DFT results

At the one-shot HSE06 on r2SCAN+rVV10 orbitals and geometries level, a free-standing (-101) film of 8 cation layers cut from monoclinic (P21/c) ZrO2 (with 3 H2O taken up on each face per 35 Å² cell) (remark: this method missed its lab check; sensitive to the arrangement of H; the k-mesh can miss a band edge) shows a depth of the bulk valence band maximum below the average of the two surface vacuum levels of 7.13 eV. According to HSE06 on r2SCAN+rVV10 geometries, a free-standing (011) film of 7 cation layers cut from non-polar orthorhombic (Pbcn) Hf0.5Zr0.5O2 (indexed on a 4.9 × 5.7 × 5.2 Å cell, Hf and Zr in alternate planes, bare) (remark: not checked against measurements; the k-mesh can miss a band edge) has an ionization energy (IE) on the side with the higher vacuum energy of 8.15 eV, an IE (lower-E_vac face) of 7.89 eV, a depth of the conduction band minimum below the higher of the two surface vacuum levels of 2.55 eV, an electron affinity of the surface with the lower vacuum level of 2.29 eV and a calculated band gap (counting any surface states) of 5.6 eV. At the HSE06 on r2SCAN+rVV10 geometries level, a vacuum-separated HfO2 (001) slab containing 6 cation planes and constructed from the non-centrosymmetric orthorhombic structure (space group Pca2_1) (polar axis c, in-plane lattice relaxed, with areas as cut, with 1 × (OH⁻ added on the positive face and H⁺ added on the negative face) per 26 Å² cell) (remark: this method missed its lab check; sensitive to the arrangement of H; the k-mesh can miss a band edge) shows an ionisation energy I from bulk E_v at the surface with positive bound charge of 7.62 eV and an ionization energy from the bulk VBM at the negative polar surface of 7.43 eV. According to one-shot HSE06 on r2SCAN+rVV10 orbitals and geometries, a free-standing wurtzite (P6_3mc) GaN(0001) slab with 6 cation layers (2×2 cell, with 3 × (Cl⁻ added on the positive face and H⁺ added on the negative face) per 35 Å² cell) (remark: this method missed its lab check; sensitive to the arrangement of H; the k-mesh can miss a band edge) has an ionisation energy I from bulk E_v at the surface with positive bound charge of 8.52 eV and an ionization energy from the bulk VBM at the negative polar surface of 4.82 eV. At the r2SCAN+rVV10 level, a free-standing wurtzite (P6_3mc) ZnO(11-20) slab with 10 cation layers (with 1 × (3 O replaced by 2 N) on each face per 29 Å² cell) (remark: the same calculation in HSE06 missed its lab check; the k-mesh can miss a band edge) shows a depth of the bulk valence band maximum below the average of the two surface vacuum levels of 5.45 eV. According to one-shot HSE06 on r2SCAN+rVV10 orbitals and geometries, a (100)-oriented freestanding β-Ga2O3 (C2/m) film 6 cation layers thick (indexed on a 12.2 × 3.0 × 5.8 Å cell, 2×1 cell, with 2 H2O taken up on each face per 35 Å² cell) (remark: this method missed its lab check; sensitive to the arrangement of H; the k-mesh can miss a band edge) has an ionization energy from the bulk VBM at the surface with the higher vacuum level of 7.27 eV and an ionization energy from the bulk VBM at the surface with the lower vacuum level of 6.86 eV. At the HSE06 on r2SCAN+rVV10 geometries level, a freestanding anatase-phase (I41/amd) TiO2 nanosheet with (100) faces and 4 cation layers (bare) (remark: this method missed its lab check; the k-mesh can miss a band edge) shows a depth of the bulk valence band maximum below the average of the two surface vacuum levels of 7.98 eV. According to r2SCAN+rVV10, an unsupported AlN(110) film (NaCl structure, Fm-3m, 6 cation layers) (bare) (remark: the same calculation in HSE06 missed its lab check; the k-mesh can miss a band edge) has a depth of the bulk valence band maximum below the average of the two surface vacuum levels of 5.60 eV.